monoclinic AgHg2InSeS3 in Cm by PBEsol -> formation energy -0.31 eV atom⁻¹
La2NiPtBi2 in P-4m2 by HISS+SOC (remark: doubtful: the gap is so narrow that the bands may be crossed or inverted) -> calculated E_gap 0.12 eV